Calculated properties

La2YO3 (space group P-3m1); MACE-MPA-0 (machine-learned potential); elastic constant C44 74.44 GPa; Poisson's ratio (Hill average) 0.304; longitudinal speed of sound in a polycrystal 5.711 km/s; transverse speed of sound in a polycrystal 3.031 km/s; elastic Debye temperature 401.4 K